Computed values

r2SCAN+rVV10 predicts that a-Ta2O5–Sc2O3–HfO2–SiO2 (42.6 mol% Ta2O5, 21.3 mol% Sc2O3, 27.9 mol% HfO2, 8.2 mol% SiO2) (remark: a learned potential made the glass) has a mean Born charge (Hf) of 5.18 e, a mean Born charge (O) of -2.44 e, a mean Born charge (Sc) of 3.99 e, a mean Born charge (Si) of 3.76 e and a mean Born charge (Ta) of 5.94 e. r2SCAN+rVV10 predicts that amorphous Ge30Se36Te34 (remark: a learned potential made the glass) has a mean Born charge (Ge) of 2.33 e, a mean Born charge (Se) of -1.57 e and a mean Born charge (Te) of -0.39 e.